Computed values

Calculations on TiMoAs (space group P-62m) with r2SCAN yield an electrons per atom (filled shells, As 4p) of 3.6 and a band centre from the Fermi level (filled shells, As 4p) of -4.63 eV.
Calculations on ErPd2In (space group Fm-3m) with r2SCAN yield an electrons per atom (filled shells, In 5p) of 2.3 and a band centre from the Fermi level (filled shells, In 5p) of -2.78 eV.
With r2SCAN, we obtain for Ba4TiIr2O10 (space group Cmc2_1) an electrons per atom (filled shells, Ba 5p) of 5.9, a band centre from the valence band top (filled shells, Ba 5p) of -12.06 eV, an electrons per atom (filled shells, Ti 3d) of 2.1, a band centre from the valence band top (filled shells, Ti 3d) of -4.09 eV, an electrons per atom (filled shells, Ir 5d) of 6.7 and a band centre from the valence band top (filled shells, Ir 5d) of -3.85 eV.
With r2SCAN, we obtain for WAlSi (space group I4mm) an electrons per atom (filled shells, W 5d) of 5.3, a band centre from the Fermi level (filled shells, W 5d) of -2.29 eV, an electrons per atom (filled shells, Al 3p) of 2.1, a band centre from the Fermi level (filled shells, Al 3p) of -4.05 eV, an electrons per atom (filled shells, Si 3p) of 2.8 and a band centre from the Fermi level (filled shells, Si 3p) of -3.79 eV.
With r2SCAN, we obtain for PuCoC2 (space group Amm2) an electrons per atom (filled shells, Pu 6d) of 2.2, a band centre from the Fermi level (filled shells, Pu 6d) of -4.18 eV, an electrons per atom (filled shells, Pu 5f) of 5.3, a band centre from the Fermi level (filled shells, Pu 5f) of -1.05 eV, an electrons per atom (filled shells, Co 3d) of 7.7 and a band centre from the Fermi level (filled shells, Co 3d) of -1.96 eV.
Calculations on La2Mg16Sn (space group R3m) with r2SCAN yield an electrons per atom (filled shells, La 5d) of 3.0, a band centre from the Fermi level (filled shells, La 5d) of -1.38 eV, an electrons per atom (filled shells, La 4f) of 0.1, a band centre from the Fermi level (filled shells, La 4f) of -0.89 eV, an electrons per atom (filled shells, Sn 5s) of 1.8 and a band centre from the Fermi level (filled shells, Sn 5s) of -7.51 eV.
Calculations on C5H5Cl2CuNO (space group P2_1/c) with r2SCAN+rVV10 yield an electrons per atom (filled shells, N 2p) of 2.6, a band centre from the valence band top (filled shells, N 2p) of -7.31 eV, an electrons per atom (filled shells, H 1s) of 0.7, a band centre from the valence band top (filled shells, H 1s) of -6.21 eV, an electrons per atom (filled shells, Cu 3d) of 9.3 and a band centre from the valence band top (filled shells, Cu 3d) of -1.88 eV.
With r2SCAN, we obtain for ordered Sc3GeTe1.5S0.5 (space group C2/m) an electrons per atom (filled shells, Sc 3d) of 1.8, a band centre from the Fermi level (filled shells, Sc 3d) of -2.68 eV, an electrons per atom (filled shells, Ge 4s) of 1.4, a band centre from the Fermi level (filled shells, Ge 4s) of -8.64 eV, an electrons per atom (filled shells, Ge 4p) of 3.4 and a band centre from the Fermi level (filled shells, Ge 4p) of -2.15 eV.
With r2SCAN, we obtain for La4Rh2Pd (space group I-42d) an electrons per atom (filled shells, La 5d) of 2.1, a band centre from the Fermi level (filled shells, La 5d) of -2.11 eV, an electrons per atom (filled shells, La 4f) of 0.2, a band centre from the Fermi level (filled shells, La 4f) of -2.11 eV, an electrons per atom (filled shells, Rh 4d) of 8.3 and a band centre from the Fermi level (filled shells, Rh 4d) of -2.51 eV.
Calculations on Sn(CH3)2(SCN)2 (space group Pmmn) with r2SCAN+rVV10 yield an electrons per atom (filled shells, Sn 5s) of 1.0, a band centre from the valence band top (filled shells, Sn 5s) of -6.94 eV, an electrons per atom (filled shells, Sn 5p) of 1.5, a band centre from the valence band top (filled shells, Sn 5p) of -4.30 eV, an electrons per atom (filled shells, C 2p) of 2.8 and a band centre from the valence band top (filled shells, C 2p) of -3.92 eV.
Calculations on Cs2Po (space group Fm-3m) with r2SCAN+rVV10 yield an electrons per atom (filled shells, Cs 5p) of 6.0, a band centre from the valence band top (filled shells, Cs 5p) of -8.70 eV, an electrons per atom (filled shells, Po 6p) of 5.3 and a band centre from the valence band top (filled shells, Po 6p) of -0.28 eV.
With r2SCAN, we obtain for Pd6Au2BP (space group R-3) an electrons per atom (filled shells, P 3p) of 3.5 and a band centre from the Fermi level (filled shells, P 3p) of -5.24 eV.
With r2SCAN, we obtain for La3Sc2Zn3 (space group Immm) an electrons per atom (filled shells, Zn 3d) of 9.9 and a band centre from the Fermi level (filled shells, Zn 3d) of -7.19 eV.
With r2SCAN, we obtain for K4Ge2O[B4O8(OH)]2 (space group C2/c) an electrons per atom (filled shells, K 3p) of 6.0, a band centre from the valence band top (filled shells, K 3p) of -11.40 eV, an electrons per atom (filled shells, Ge 4s) of 0.6, a band centre from the valence band top (filled shells, Ge 4s) of -8.24 eV, an electrons per atom (filled shells, Ge 4p) of 1.0 and a band centre from the valence band top (filled shells, Ge 4p) of -4.90 eV.
With r2SCAN, we obtain for LaCo2P2 (space group P4/nmm) an electrons per atom (filled shells, La 5d) of 2.4, an electrons per atom (filled shells, La 4f) of 0.3, a band centre from the Fermi level (filled shells, La 4f) of -1.98 eV, an electrons per atom (filled shells, Co 3d) of 7.9, a band centre from the Fermi level (filled shells, Co 3d) of -1.78 eV and an electrons per atom (filled shells, P 3p) of 3.7.
With r2SCAN, we obtain for Sc2FeC2 (space group Pnma) an electrons per atom (filled shells, Sc 3d) of 1.8, an electrons per atom (filled shells, Fe 3d) of 6.7, a band centre from the Fermi level (filled shells, Fe 3d) of -2.95 eV, an electrons per atom (filled shells, C 2p) of 3.4 and a band centre from the Fermi level (filled shells, C 2p) of -3.29 eV.
With r2SCAN, we obtain for NaAgBe2F6 (space group C2/c) an electrons per atom (filled shells, Ag 4d) of 10, a band centre from the valence band top (filled shells, Ag 4d) of -0.62 eV, an electrons per atom (filled shells, F 2p) of 5.7 and a band centre from the valence band top (filled shells, F 2p) of -4.03 eV.
With r2SCAN, we obtain for GdRh4Cd (space group F-43m) an electrons per atom (filled shells, Gd 5d) of 2.3, a band centre from the Fermi level (filled shells, Gd 5d) of -2.49 eV, an electrons per atom (filled shells, Gd 4f) of 7.1, a band centre from the Fermi level (filled shells, Gd 4f) of -4.66 eV, an electrons per atom (filled shells, Rh 4d) of 8.3 and a band centre from the Fermi level (filled shells, Rh 4d) of -2.39 eV.
With r2SCAN+rVV10, we obtain for LaMgInBi3 (space group P21/m) an electrons per atom (filled shells, Bi 6s) of 1.7, a band centre from the Fermi level (filled shells, Bi 6s) of -11.21 eV, an electrons per atom (filled shells, Bi 6p) of 3.7 and a band centre from the Fermi level (filled shells, Bi 6p) of -2.72 eV.
With r2SCAN, we obtain for AuAs2Te (space group P2/m) an electrons per atom (filled shells, Te 5s) of 1.9, a band centre from the Fermi level (filled shells, Te 5s) of -11.67 eV, an electrons per atom (filled shells, Te 5p) of 3.9 and a band centre from the Fermi level (filled shells, Te 5p) of -3.70 eV.
With r2SCAN+rVV10, we obtain for TiTeSe (space group P3m1) an electrons per atom (filled shells, Ti 3d) of 2.8, a band centre from the Fermi level (filled shells, Ti 3d) of -2.78 eV, an electrons per atom (filled shells, Te 5s) of 1.9, a band centre from the Fermi level (filled shells, Te 5s) of -11.25 eV, an electrons per atom (filled shells, Te 5p) of 4.3 and a band centre from the Fermi level (filled shells, Te 5p) of -2.81 eV.
With r2SCAN, we obtain for Ni2PdPt3 (space group P4/mmm) an electrons per atom (filled shells, Ni 3d) of 8.7, a band centre from the Fermi level (filled shells, Ni 3d) of -2.21 eV, an electrons per atom (filled shells, Pd 4d) of 9.3, a band centre from the Fermi level (filled shells, Pd 4d) of -2.73 eV, an electrons per atom (filled shells, Pt 5d) of 9.0 and a band centre from the Fermi level (filled shells, Pt 5d) of -3.51 eV.
With r2SCAN, we obtain for IrSi3P3 (space group P21) an electrons per atom (filled shells, Ir 5d) of 8.0, a band centre from the valence band top (filled shells, Ir 5d) of -2.89 eV, an electrons per atom (filled shells, Si 3p) of 2.5, an electrons per atom (filled shells, P 3p) of 3.6 and a band centre from the valence band top (filled shells, P 3p) of -3.77 eV.
Calculations on Mg5Ag4Ga4 (space group I4/m) with r2SCAN yield an electrons per atom (filled shells, Ag 4d) of 9.8, a band centre from the Fermi level (filled shells, Ag 4d) of -5.70 eV, an electrons per atom (filled shells, Ga 4s) of 1.4, a band centre from the Fermi level (filled shells, Ga 4s) of -5.95 eV, an electrons per atom (filled shells, Ga 4p) of 2.5 and a band centre from the Fermi level (filled shells, Ga 4p) of -3.72 eV.